Q: What does rMS-RPBEl give for Sc3Ni (Cmcm) (remark: doubtful: it includes the strain energy of another functional's geometry)?
A: The enthalpy of formation is -0.24 eV atom⁻¹.

Task: estimate the DFT (r2SCAN) result for GaRbBr6 (P1).
Answer: enthalpy of formation -1.17 eV atom⁻¹

Q: What does hybrid DFT (HSE06) give for AlIn6As6Sb (R3m) (remark: doubtful: it includes the strain energy of another functional's geometry)?
A: The enthalpy of formation is -0.35 eV atom⁻¹.

Task: estimate the hybrid DFT (HSE06) result for Al2GaIn3Sb6 (Cm) (50% unlike-species pairs, Cm ordering).
Answer: enthalpy of formation -0.24 eV atom⁻¹